We ran r2SCAN+rVV10 on MoO2Cl2 adsorbed on clean Ir(111) surface (1.02 nm² cell) (remark: the adsorbed molecule has a nearly broken bond) and found that its shortest Mo–Ir distance between the molecule and the surface (Mo in the molecule, Ir in the surface) is 2.45 Å, its shortest Cl–Ir distance between the molecule and the surface (Cl in the molecule, Ir in the surface) is 2.38 Å, its shortest O–Ir distance between the molecule and the surface (O in the molecule, Ir in the surface) is 2.05 Å, its max. Δd/d$_{0}$ of the molecule's Mo-Cl bonds on adsorption is 21 % and its q$_{Bader}$ of the adsorbed molecule is -0.43 e.